{"compound": "Y4AsSe3", "space_group": "I4/mmm", "method": "DFT (PBEsol)", "near-Fermi-level density of states (DOS, window half-width ≈ 0.4 eV) [states/eV per atom]": 0.410}
{"compound": "ZrSnS4", "space_group": "Pmn21", "system": "sheet, 1 layer", "method": "DFT-LDA", "ionization potential [eV]": 6.73}
{"compound": "Co2AlSi2", "space_group": "P-3m1", "system": "Cd atom occupying an Al lattice site, 1/9 substitution", "method": "r2SCAN meta-GGA", "near-Fermi-level density of states (DOS, window half-width ≈ 0.4 eV) [states/eV per atom]": 0.353}
{"compound": "AgHg2AlS4", "space_group": "I-42m", "system": "Sb atom occupying a Hg lattice site, 1/8 substitution", "method": "r2SCAN+rVV10", "calculated widest band gap in the vicinity of the Fermi level [eV]": 0.975, "calculated electronic gap between occupied and empty levels [eV]": 0.000}
{"compound": "Ge8Si5C3", "space_group": "Cm", "system": "As atom occupying a Si lattice site (site 1 of 5), 1/15 substitution", "method": "HSE06 hybrid DFT", "near-Fermi-level density of states (DOS, window half-width ≈ 0.4 eV) [states/eV per atom]": 0.112}
{"compound": "CSi7", "space_group": "P-4m2", "system": "neutral Si vacancy (site 1 of 4), 32-atom cell", "method": "GFN1-xTB (tight binding)", "near-Fermi-level density of states (DOS, window half-width ≈ 0.4 eV) [states/eV per atom]": 0.290}
{"compound": "Au", "space_group": "R-3m", "system": "(0001) surface, 14.3 Å film", "method": "HSE06 hybrid DFT", "near-Fermi-level density of states (DOS, window half-width ≈ 0.2 eV) [states/eV per atom]": 0.264}
{"compound": "MoNi3", "space_group": "Pm-3n", "system": "neutral Ni vacancy, 32-atom cell, Ni-rich", "method": "TM", "remark": "doubtful: it includes the strain energy of another functional's geometry", "ΔEf [eV]": 1.74}
{"compound": "CaScZnGa", "space_group": "F-43m", "method": "r2SCAN meta-GGA", "E_form [eV atom⁻¹]": -0.41}
{"compound": "Ca2Bi2TeSe3Br2", "space_group": "Cm", "method": "PET-OMat-S+D3(BJ) (machine-learned potential)", "bulk modulus B0 [GPa]": 28}
{"compound": "Cd2Hg2SeTe2S", "space_group": "Cm", "method": "r2SCAN meta-GGA", "density [g/cm3]": 6.581, "nearest-neighbor distance averaged over all atoms [Å]": 2.666, "a-axis lattice constant [Å]": 30.11, "unit-cell parameter b [Å]": 4.459, "unit-cell edge length c [Å]": 7.717, "∠(a, c) of the conventional cell [deg]": 104.8}
{"compound": "Pd2Ag7", "space_group": "P-62m", "system": "Li atom occupying an Ag lattice site (13-fold site), 1/21 substitution", "method": "r2SCAN+rVV10", "near-Fermi-level density of states (DOS, window half-width ≈ 0.4 eV) [states/eV per atom]": 0.279}